Simulation summary

InGa3Al2Sb6 (indium gallium aluminum antimonide) (space group C2, No. 5), Ga_Al⁰ (site 2 of 2), 36-atom cell, chemical potentials of the pure elements by DFT (PBEsol) => formation energy 0.01 eV